Simulation summary

## Pnma MoO3(100) on Fd-3m Ge(110)
r2SCAN+rVV10 results
work of separation: 0.684 J/m²
shortest distance across: 1.82 Å
interface dipole: 1.65 eV

## P42/nmc HfO2(001) on P-4m2 AlInAs2(100) [zincblende (110)], fit 2
r2SCAN+rVV10 results
work of separation: 1.26 J/m²
shortest distance across: 1.80 Å
interface dipole: -0.370 eV

## Ge₂Sb₂Te₅(0001) deposited on VFeSb(110)
r2SCAN+rVV10 results
work of separation: 1.18 J/m²
shortest distance across: 2.47 Å
interface dipole: 0.269 eV

## CaZnF₄(001) deposited on SrN₂O₆(100)
r2SCAN+rVV10 results
work of separation: 0.664 J/m²
shortest distance across: 2.22 Å
interface dipole: -0.966 eV

## GeSb₂Te₄(0001) deposited on CaMg₂Bi₂(0001)
r2SCAN+rVV10 results
work of separation: 0.439 J/m²
shortest distance across: 3.00 Å
interface dipole: 0.226 eV

## PbTe(100) deposited on BAs(110)
r2SCAN+rVV10 results
work of separation: 0.539 J/m²
shortest distance across: 2.29 Å
interface dipole: -1.01 eV

## LiNbO₂(0001) deposited on SiSe₂(100)
r2SCAN+rVV10 results
work of separation: 0.273 J/m²
shortest distance across: 2.67 Å
interface dipole: -2.06 eV

## CuScO₂(101̄0) deposited on CuRhO₂(011̄2)
r2SCAN+rVV10 results
work of separation: 1.47 J/m²
shortest distance across: 2.04 Å
interface dipole: 0.105 eV

## ZrGeO₄(001) deposited on Zr₃GeO₈(001)
r2SCAN+rVV10 results
work of separation: 3.13 J/m²
shortest distance across: 2.17 Å
interface dipole: -0.120 eV

## Nb(100) deposited on Nb₃Au(100)
r2SCAN+rVV10 results
work of separation: 4.29 J/m²
shortest distance across: 2.50 Å
contact potential: -0.230 eV

## RhTe(101̄0) deposited on rhombohedral BaTiO₃(112̄0), lattice match 2
r2SCAN+rVV10 results
remark: this method failed a lab check: work of separation
work of separation: 0.365 J/m²

## Al(111) deposited on TaNi₃(001)
r2SCAN+rVV10 results
work of separation: 4.11 J/m²
shortest distance across: 2.30 Å
contact potential: -0.753 eV

## Pm-3m LaPd3(110) on P6/mmm NbB2(10-11)
r2SCAN+rVV10 results
work of separation: 2.96 J/m²
shortest distance across: 2.10 Å
contact potential: -0.267 eV

## Ba₃W₂O₉(112̄0) deposited on TiO₂(100) [P4₂/mnm]
r2SCAN+rVV10 results
work of separation: 0.673 J/m²
shortest distance across: 1.75 Å
interface dipole: -2.29 eV

## CaMg₂N₂(0001) deposited on Ge₂As₂Te₅(0001)
r2SCAN+rVV10 results
work of separation: 0.518 J/m²
shortest distance across: 2.99 Å
interface dipole: -0.887 eV

## KCl(110) deposited on CdAs₂(110)
r2SCAN+rVV10 results
work of separation: 0.464 J/m²
shortest distance across: 2.48 Å
interface dipole: -0.999 eV